compound & space group & case & functional & remark & result \\
\hline
monoclinic Hg$_2$Zn$_2$Se$_3$Te & Cm & (001)-plane biaxial strain: -1.2% & GGA-PBEsol & - & strain energy E$_s$ 1.674 meV/atom; average in-plane stress (tensile positive) -0.839 GPa \\
tetragonal FrRb$_2$TaO$_4$ & I$\bar{4}$2m & (001)-plane biaxial strain: -2% & PET-MAD-S 1.6 (machine-learned potential) & - & strain energy E$_s$ 2.295 meV/atom; average in-plane stress (tensile positive) -0.803 GPa \\
dreyerite (BiVO$_4$) & - & +1.6% equibiaxial strain in (001), other strain components zero & LDA & - & strain energy E$_s$ 5.433 meV/atom; average in-plane stress (tensile positive) 3.677 GPa \\
Ba2In2O5 & Ima2 & -1% biaxial strain in the (001) plane & r²SCAN & - & strain energy E$_s$ 2.045 meV/atom; average in-plane stress (tensile positive) -1.950 GPa \\
rhombohedral Al$_3$B$_2$P$_3$As$_2$ & R3m & (0001)-plane biaxial strain: +1.5% & LDA & - & strain energy E$_s$ 4.767 meV/atom; average in-plane stress (tensile positive) 2.889 GPa \\
tetragonal CdSb$_2$ & I4$_1$22 & +1.5% equibiaxial strain in (110), other strain components zero & MACE-MPA-0 (machine-learned potential) & - & strain energy E$_s$ 3.072 meV/atom; average in-plane stress (tensile positive) 0.921 GPa \\
rhombohedral Mg$_2$Cd$_3$SeTe$_4$ & R3m & +2.4% equibiaxial strain in (10$\bar{1}$0), other strain components zero & r2SCAN+rVV10 & - & strain energy E$_s$ 10.82 meV/atom; average in-plane stress (tensile positive) 2.100 GPa \\
orthorhombic K$_3$AlP$_2$ & Ibam & +2.4% equibiaxial strain in (001), other strain components zero & PET-MAD-S 1.6 (machine-learned potential) & - & strain energy E$_s$ 5.069 meV/atom; average in-plane stress (tensile positive) 1.089 GPa \\
TaIrSi & F-43m & -1.5% biaxial strain in the (001) plane & WC & - & strain energy E$_s$ 7.033 meV/atom; average in-plane stress (tensile positive) -4.192 GPa \\
1T-HfSe2 & P-3m1 & -0.5% uniaxial strain along [11-20] & PET-MAD-S 1.6+D3(BJ) (machine-learned potential) & - & strain energy E$_s$ 0.220 meV/atom; σ$_{uniaxial}$ (tensile > 0) -0.566 GPa \\
tetragonal BeHgS$_2$ & P$\bar{4}$m2 & uniaxial strain ε = -0.75% along [001] & GGA-PBEsol & - & strain energy E$_s$ 0.229 meV/atom; σ$_{uniaxial}$ (tensile > 0) -0.484 GPa \\
rhombohedral InGaPAs & R3m & (0001)-plane biaxial strain: -4.5% & r²SCAN & - & strain energy E$_s$ 49.87 meV/atom; average in-plane stress (tensile positive) -7.820 GPa \\
Ca3SnF2 & Cmcm & +1.6% biaxial strain in the (001) plane, other dimensions held & GGA-PBEsol & - & strain energy E$_s$ 3.322 meV/atom; average in-plane stress (tensile positive) 1.438 GPa \\
orthorhombic Si$_2$CN$_4$ & Aea2 & uniaxial strain ε = -1.2% along [100] & r2SCAN+rVV10 & - & strain energy E$_s$ 0.820 meV/atom; σ$_{uniaxial}$ (tensile > 0) -1.671 GPa \\
tetragonal KCuO & I4/mmm & (001)-plane biaxial strain: +3% & SevenNet-l3i5 (machine-learned potential) & - & strain energy E$_s$ 7.594 meV/atom; average in-plane stress (tensile positive) 1.842 GPa \\
half-Heusler TaRuSb & - & under uniaxial strain of +3.6% in the [001] direction, other dimensions fixed & LDA & - & strain energy E$_s$ 20.12 meV/atom; σ$_{uniaxial}$ (tensile > 0) 9.762 GPa \\
triclinic SiGeO$_4$ & P1 & (100)-plane biaxial strain: -0.5% & r²SCAN & - & strain energy E$_s$ 0.199 meV/atom; average in-plane stress (tensile positive) -0.452 GPa \\
tetragonal CsAgMgTe$_2$ & I$\bar{4}$m2 & uniaxial strain ε = -1.5% along [100] & PBEsol+D3 & - & strain energy E$_s$ 1.004 meV/atom; σ$_{uniaxial}$ (tensile > 0) -0.709 GPa \\
monoclinic TeS$_2$ & C2 & (100)-plane biaxial strain: +1.2% & PET-OMAD-S+D3(BJ) (machine-learned potential) & doubtful: it relaxed to a cell whose proportions differ from the given one's by over 8% & strain energy E$_s$ 1.846 meV/atom; average in-plane stress (tensile positive) 0.982 GPa \\
Pt4AlGa3Ge4 & P-43m & +2% uniaxial strain along [001] & CHGNet 0.3.0 (machine-learned potential) & - & strain energy E$_s$ -0.287 meV/atom; σ$_{uniaxial}$ (tensile > 0) -0.393 GPa \\
trigonal In$_6$P$_3$AsSb$_2$ & P3m1 & uniaxial strain ε = -1% along [1$\bar{1}$00] & GGA-PBEsol & - & strain energy E$_s$ 0.469 meV/atom; σ$_{uniaxial}$ (tensile > 0) -0.605 GPa \\
trigonal AgLi$_2$LaP$_2$ & P$\bar{3}$m1 & under uniaxial strain of +3% in the [0001] direction, other dimensions fixed & LDA & - & strain energy E$_s$ 6.539 meV/atom; σ$_{uniaxial}$ (tensile > 0) 4.157 GPa \\
orthorhombic ScGa$_2$AlN$_4$ & Cmmm & (010)-plane biaxial strain: +1% & GGA-PBEsol & - & strain energy E$_s$ 1.942 meV/atom; average in-plane stress (tensile positive) 3.510 GPa \\
hexagonal ZnTe & P6$_3$mc & [11$\bar{2}$0]–[0001] shear strain: +1.2% & MACE-MPA-0 (machine-learned potential) & - & strain energy E$_s$ 0.239 meV/atom; τ 0.213 GPa \\